| formula | space group | system | method | remark | max. atomic spin moment m$_{s}$ [Bohr magnetons] |
|---|---|---|---|---|---|
| CrTi$_{2}$ZrN$_{4}$ | #160 | (11$\bar{2}$0) surface, 6.1 Å slab | DFT-HSE06 | - | 3.200 |
| LiNbO3-type ZnTiO3 | R3c | Re substituting for Ti, 1 in 8 | HSEsol | doubtful: differences from other cells or methods may come from unequal k-meshes, smearings or other settings | 1.698 |
| NaTbS$_{2}$ | #166 | - | HLE17 | - | 5.515 |
| SrLa$_{2}$RuO$_{6}$ | #148 | - | optB88-vdW | - | 1.398 |
| SrAgCrTe3 | P21/m | - | DFT-PBEsol | - | 3.099 |
| wolframite-type magnesium molybdate | #13 | Si substitutional on O (next to 1 Mg and 2 Mo), substituted fraction x = 1/16 | DFT-HSE06 | doubtful: two programs disagree under PBEsol | 0.555 |
| Fe6Co3Pt4Ni3 | Cmmm | Ga substituting for Co (next to 8 Fe and 4 Pt), 1 in 6 | DFT-HSE06 | - | 3.464 |
| In2MnTeO8 | Cmmm | - | r2SCAN+rVV10 | - | 2.628 |
| Föppl-structure dilithium peroxide | - | Ta substitutional on Li (site 2 of 2), substituted fraction x = 1/16 | DFT-r2SCAN | - | 0.002 |
| Ba$_{2}$UMnS$_{4}$O$_{2}$ | #139 | - | r2SCANh | - | 4.387 |
| FePbO$_{3}$ | #148 | two-dimensional crystal, layer count 2 | r2SCAN+rVV10 | - | 4.005 |
| delafossite silver aluminum oxide | #166 | Cr substitutional on Ag, with 25% chromium | DFT-r2SCAN | doubtful | 3.472 |